DFT results

rev-vdW-DF2//r²SCAN+rVV10 run on SrTiO3(001) (tetragonal phase, TiO2 termination, no adsorbates), etch step *OH + *OH → *O + H2O(g) (H2O forming from OH and a neighbouring OH; once the site has reacted with 2 HBr), cell area 1.21 nm² (remark: not checked against measurements; the initial surface may have a lower form) finished: ΔEr for forming the separated products = 1.76 eV, reaction energy with the products still adsorbed = 0.68 eV
HSE06 on r²SCAN geometries run on underdense amorphous InGaZnO4 of density 5.53 g/cm³, O atom (neighbours Ga at 1.87 Å (which has 4 O), Ga at 2.04 Å (4 O), In at 2.16 Å (4 O); 1.81 Å from the defect) at an O vacancy (charge +2; the missing O was bonded to 3 In and 1 Ga; nearest metals Ga at 2.1 Å, In at 2.3 Å, In at 2.6 Å, In at 2.6 Å and Ga at 3.3 Å) (remark: such values missed their lab check; a learned potential made the glass; includes a lasting rearrangement of the glass) finished: ¹⁷O C_Q = 6.54 MHz, asymmetry parameter η of the electric field gradient tensor = 0.41
PBEsol + SOC + Landauer transport run on contact between two (110) faces of WSi2 in the C11b structure separated by 7.1 nitrogen atoms per square nanometre, sequence from the lowest layer up, close-packed atomic rows parallel to each other (remark: the same calculation in r2SCAN missed its lab check on sharp joins of pure metals; an idealized interface; sensitive to the cell, as the crystal has few channels; a lower structure may exist) finished: RA product = 11.4 fΩ m², average electron reflection coefficient = 60.1 %, G/A (Landauer) = 0.05286 ×10¹⁵ S/m²
PBE0-D3(BJ)//ωB97X-D3(BJ) run on gas-phase dissociative ionization e⁻ + Hf(EtCp) → Hf⁺ + EtCp + 2 e⁻ (remark: not checked against measurements; an atom's spin-orbit lowering may be too small) finished: thermochemical threshold at 0 K = 10.80 eV
B2GP-PLYP-D3(BJ)//ωB97X-D3(BJ) run on dissociative electron ionisation of an isolated SFCl molecule giving neutral SCl, F⁺ and 2 outgoing electrons (remark: not checked against measurements) finished: thermochemical threshold at 0 K = 20.78 eV
transition-state theory on optB88-vdW//r²SCAN+rVV10 run on OH-terminated amorphous HfO2 (6.7 OH nm⁻²), reaction [C6H5S]* + HfCp(NMe2)3 → NMe2* + [C6H5S]Hf(C5H5)(NMe2)2 (HfCp(NMe2)3 = (cyclopentadienyl)tris(dimethylamido)hafnium) at a full inhibitor layer of benzenethiol (bound by PhSH + OH* → C6H5S* + H2O; 4.2 per nm²), surface cell area 1.19 nm², p = 10 Pa (remark: not checked against measurements; a higher saddle may lie on the way; from a constrained structure, not a true saddle; one patch of a glass that a learned potential made; with estimated vibrations) finished: log10 of net reaction events per site per second at 150 °C, disregarding competing reactions = -37.7, log10 of net reaction events per site per second at 250 °C, disregarding competing reactions = -31.9, log10 of net reaction events per site per second at 350 °C, disregarding competing reactions = -27.9
r²SCAN+rVV10 run on β-ZrF4(100) with one added ZrF4 unit, reaction Zr(hfac)2* + F* + Hhfac(g) → Zr(hfac)3* + HF(g) at the added Zr atom (originally bonded to 6 F), 1.54 nm² cell (remark: not checked against measurements; crowded by its periodic images) finished: reaction energy for uptake of the ligand = -0.29 eV
ωB97M-V//ωB97X-D3(BJ) run on gaseous AlMe2(Me-amd), name: (N,N'-dimethylacetamidinato)dimethylaluminium (remark: not checked against measurements; the ion is at best metastable; a dipole-bound anion wouldn't show in this basis) finished: EA (adiabatic) = -0.72 eV
scalar-relativistic MP2 run on isolated neutral Ca–Cs atom pair, lowest state found, referenced to the free atoms (remark: not checked against measurements; less sure, as one determinant describes the pair poorly) finished: interaction potential at an internuclear distance of 1.8 Å = 15.40 eV
RPBE//rev-vdW-DF2 run on the reaction Ir(CH2CHCH2)(CO)2* → Ir(CO)2* + CH2CHCH2* on Al/Ir-terminated IrAl(110) finished: intrinsic activation energy of the surface step, from the adsorbed reactant = 1.11 eV
transition-state theory on optB88-vdW//r²SCAN+rVV10 run on OH-terminated amorphous SiO2 (4.1 OH nm⁻²), HfCl4 adsorbed on a full inhibitor layer of 1,3-dimethylimidazol-2-ylidene (bound by IMe + H* → C5H9N2*; 0.7 per nm²), supercell area of 1.45 nm² (remark: not checked against measurements; one patch of a glass that a learned potential made; the slab has a lower form; with estimated vibrations) finished: Arrhenius desorption activation energy of the intact molecule at 250 °C = 2.24 eV, 150 °C rate constant for desorption as the intact molecule, as log10(k/s⁻¹) = -8.7, 250 °C rate constant for desorption as the intact molecule, as log10(k/s⁻¹) = -3.6, 350 °C rate constant for desorption as the intact molecule, as log10(k/s⁻¹) = -0.1
r²SCAN+rVV10 run on rutile-phase TiO2 doped substitutionally with 1 Al in place of Ti and interstitially with 1 H per 8 formula units, (110) film at a biaxial strain of -2%, lowest-energy atomic arrangement found, space group P1, ideal rutile basis with a ≤ b (remark: this method missed its lab check; the cell is polar, so this may be a frozen ferroelectric's response; r2SCAN+rVV10 missed a lab check of how strain shifts anatase's soft mode; undoped rutile TiO2 comes out much too soft) finished: soft TO mode frequency for E ∥ a = 163 1/cm, ω_soft (E ∥ b) = 86 1/cm, soft-mode frequency along the c axis = 178 1/cm, fraction of the a-axis ionic permittivity due to the soft mode = 0.14, soft-mode fraction of the ionic dielectric tensor component ε_ion,bb = 0.10, c-axis soft-mode contribution normalized to the c-axis ionic dielectric constant = 0.11
rev-vdW-DF2 run on reaction ZrCl4* + H* → ZrCl3* + HCl* on Si-terminated ZrSi2(021) (axes c < a < b) (remark: this method puts whole depositions too far uphill) finished: ΔEr (each adsorbed species calculated separately) = 1.33 eV
r²SCAN+rVV10 run on GaEt3 adsorbed on hydroxylated hexagonal La2O3(0001), with 10.0 OH per nm², adsorbed as the whole molecule, 0.83 per square nanometre (remark: one of several forms of this termination; the surface is metastable, as it has a lower form) finished: total Bader charge summed over the adsorbate atoms, net of nuclear charge = -0.13 e, vacuum level shift upon adsorption = 0.71 eV
PBE0-D3(BJ)//ωB97X-D3(BJ) run on gas-phase dissociative electron attachment e⁻ + Hmmp → CH3OCH2C(CH3)2 + OH⁻, parent molecule: 1-methoxy-2-methyl-2-propanol (remark: not checked against measurements) finished: thermochemical threshold at 0 K = 2.34 eV
HSE06 run on orthorhombic NiSi (nickel monosilicide) (No. 59), with lattice parameters ordered a < b (remark: not checked against measurements) finished: ρ₀λ product along a (constant mean free path approximation) = 14.5 ×10⁻¹⁶ Ω m², ρ₀λ product along b (constant mean free path approximation) = 15.8 ×10⁻¹⁶ Ω m², ρλ along the c axis at constant λ = 11.2 ×10⁻¹⁶ Ω m², ρλ averaged over directions at constant λ = 13.5 ×10⁻¹⁶ Ω m²
PW6B95-D3(BJ)//ωB97X-D3(BJ) run on gas-phase silylation Cu(P(CH3)3)Cp + SiH4 → Cu(P(CH3)3)(SiH3) + CpH (remark: not checked against measurements) finished: enthalpy of activation at 298 K (singlet pathway, from separated reactants) = 116.6 kJ/mol
ωB97M-V//ωB97X-D3(BJ) run on reaction RuF3Cl⁺(g) → RuF2Cl⁺(g) + F(g) (remark: not checked against measurements; a ground state's spin is unsure) finished: D(0 K) = 2.60 eV
HSE06 + transition-state theory with a kT/h prefactor run on a Si dangling bond (backed by two O and one Ge) near the interface of SiO2 on Ge(001), 1.1 Å into the amorphous SiO2 from interface 2, total charge +1, reaction: Si-H + H on an anion → bare Si + H2 (remark: one path at one site in one model; the bonds that change differ from those named; this method missed its lab check) finished: base-10 logarithm of the reverse rate constant (s⁻¹) including zero-point energy at 125 °C = -3.1, base-10 logarithm of the reverse rate constant (s⁻¹) including zero-point energy at 400 °C = 3.7
HSE06 run on H_i near the a-Al2O3/bixbyite In2O3(001) interface, depth of 4.9 Å in amorphous Al2O3 from interface 2, 1 O neighbor(s) in charge state +1, 2 Al neighbor(s) in charge state -1 (remark: one site in one model; this method missed its lab check) finished: isotropic part of the 1H hyperfine tensor at the atom with the largest spin, charge state 0 = 1393.2 MHz
HSE06 on r²SCAN geometries run on amorphous In-Ga-Zn oxide (In:Ga:Zn = 1:1:4), Ga atom (bonded to 5 O; 2.74 Å from the defect) at interstitial H (charge -1; as a hydroxyl; nearest metals Zn at 2.3 Å, In at 2.6 Å, Ga at 2.7 Å, In at 2.8 Å and Ga at 2.8 Å) (remark: such values missed their lab check; a learned potential made the glass; it may ionize in a larger cell; metals trap two of the electrons, and in HSE06 such forms are almost never as stable as charge +1) finished: quadrupole interaction constant C_Q of the ⁷¹Ga nucleus = 22.2 MHz
rev-vdW-DF2 run on reaction of adsorbed NH with adsorbed O to give adsorbed OH and adsorbed N on the Si-terminated (10-12) surface of TaSi2 (remark: this method missed its lab check; the surface itself rearranges) finished: activation barrier from reactants adsorbed at infinite separation = 1.22 eV
HSE06 run on diamond cubic Si (Fd-3m), interstitial Cr, net spin 5 μB at charge +1 and 4 μB at charge 0 (remark: one charge would lose its carrier to a band; depends on the cell's size; such values missed their lab check) finished: luminescence band width at 0 K for capture of a hole by the defect with charge 0 = 0.06 eV
transition-state theory on r²SCAN+rVV10 run on clean (110) facet of Mo, reaction C5H13O2Si* + H2O → C5H14O2Si + OH* at a full inhibitor layer of trimethoxy(propyl)silane (bound by Si(nPr)(OMe)3 → SiC5H13O2* + CH2O* + ½ H2; 2.0 per nm²), surface cell area 1.54 nm², p = 10 Pa (remark: this method missed its lab check on layers' densities and losses; other bonds change too) finished: Ea,des of the gaseous product at 250 °C (Arrhenius) = 1.46 eV, log10 A (s⁻¹) for desorption of the gaseous product at 250 °C = 21.3, log10 k_des (k_des in s⁻¹) for the gaseous product at 250 °C = 7.3
BEEF-vdW on rev-vdW-DF2 geometries run on clean W(110) single-crystal surface, ordered monolayer of the carboxylic acid C11H5F17O2 (R-COOH → RCOO* + ½ H2, R = 1H,1H,2H,2H-perfluorodecyl) (remark: not checked against measurements; a small difference, which magnifies errors) finished: grafting energy per additional molecule between grafting densities of 2.36 and 2.83 nm⁻² (negative = favourable) = -2.9 eV
B2GP-PLYP-D3(BJ)//ωB97X-D3(BJ) run on splitting of a free GaCl2(NH2) molecule into neutral GaCl(NH2) and Cl fragments (remark: not checked against measurements) finished: bond dissociation energy (BDE) at 0 K = 4.32 eV
HSE06 ΔSCF on r²SCAN geometries run on a-In–Ga–Zn–O with cation ratio In:Ga:Zn = 2:2:1, In atom (with a share of the trapped electrons; neighbours O at 2.15, 2.17, 2.20 and 2.34 Å; nearest metal In at 2.85 Å; 2.62 Å from the defect) at interstitial H (charge -1; as a hydroxyl; nearest metals Ga at 2.4 Å, In at 2.6 Å, In at 2.6 Å, In at 2.6 Å and In at 2.9 Å) (remark: not checked against measurements; a learned potential made the glass; it may ionize in a larger cell; metals trap two of the electrons, and in HSE06 such forms are almost never as stable as charge +1; without the cell's charged background, about 0.2 eV higher per unit of positive charge) finished: indium 3d core-level binding energy minus its mean value in the film without defects = -0.61 eV
B2GP-PLYP-D3(BJ)//ωB97X-D3(BJ) run on gas-phase dissociation Zr(CH2tBu)Cl3 → Zr(CH2tBu)Cl2 + Cl (remark: not checked against measurements) finished: bond dissociation energy (BDE) at 0 K = 5.18 eV
r²SCAN+rVV10 run on interstitial Sn inside the layer in free-standing monolayer 1T-SnSe2 (remark: depends on the cell's size; a carrier spreads over the cell; the same atoms are lower as another defect; not checked against measurements) finished: binding energy of the free neutral atom to the sheet (positive if bound) = 2.47 eV
r2SCAN run on V_O with added F near the a-Al2O3/a-InGaZn4O7 interface, 2.2 Å into the a-InGaZn4O7 from interface 1 (remark: one site in one model; not checked against measurements) finished: binding energy relative to interstitial F 7.0 Å into amorphous InGaZn4O7, bound positive, Fermi level at the amorphous InGaZn4O7 conduction band edge = 1.41 eV
CCSD(T)//ωB97X-D3(BJ) run on the gas-phase dissociation GeF2Cl → GeFCl + F (remark: not checked against measurements) finished: bond dissociation energy (BDE) at 0 K = 3.05 eV
LDA on r²SCAN+rVV10 geometries run on lanthanum on the hafnium sublattice at the 90-degree head-to-tail (011) domain wall in Pca21-phase Hf0.5Zr0.5O2, a twin that exchanges b and c, by the operation (a,c,b), cations ordered in planes that alternate along a, charge -1, defect at (0, 0, 0) of the non-polar parent's cell, one defect per 75 Å² of wall, wall moving with oxygen staying in its cation tetrahedron (remark: not checked against measurements) finished: domain-wall propagation barrier in the absence of the defect, at equal wall area = 0.088 eV